Q: What does ωB97M-V/SMD//B3LYP-D4 give for the first transition state in the aqueous cleavage of the Sc-O bond of Sc(OH)2(H2O)-OSi(OH)3 (a cluster model of a silicate of Sc) by HF with H3O⁺ (3 further explicit waters, etchant at 1 mol/L, its parts already together, a path on which the metal first binds the new group; at this point: Sc-F forms)?
A: The Sc-O Wiberg bond order (bond to the leaving group) is 0.74, the charge of the central Sc in Knizia's intrinsic atomic orbital scheme is 1.46 e, the IAO atomic charge on the departing O atom is -0.97 e and the Wiberg bond index of the forming Sc–F bond is 0.10.

Q: What does ωB97M-V/SMD//B3LYP-D4 give for the second transition state of F⁻ attack on the Sc$_{2}$O$_{3}$ model cluster ScCl$_{2}$(H$_{2}$O)-OSc(OH)$_{2}$(H$_{2}$O) in aqueous solution (Sc–O cleavage pathway) (3 further explicit waters, etchant at 1 mol/L, a path on which the metal first binds the new group; at this point: Sc-O breaks and H transfer)?
A: The Sc-O Wiberg bond order (bond to the leaving group) is 0.16, the charge of the central Sc in Knizia's intrinsic atomic orbital scheme is 1.18 e and the IAO atomic charge on the departing O atom is -0.77 e.